Simulation summary

With a mean-field microkinetic model on RPBE//rev-vdW-DF2 (worse than guessing on published processes), we obtain for thermal ALD of Mo on Mo(110) from Mo(PhMe)2, then O2, then H2 (doses: 10 Pa for 2 s then 100 Pa for 10 s then 100 Pa for 10 s, with 5 s purges) (remark: this model missed its lab check; depends on steps whose barriers are unknown; the model has no sink for the precursor's carbon, so any that stays limits growth; saturation is unsure, as dense layers rebuild the surface; no growth of Mo, with solid Mo4O11 favoured; that may be false, as this functional puts deposition too far uphill) a net growth per cycle (GPC) of Mo at 100 °C of 0.00 atoms/nm², a net growth per cycle (GPC) of Mo at 200 °C of 0.00 atoms/nm² and a net growth per cycle (GPC) of Mo at 300 °C of 0.00 atoms/nm².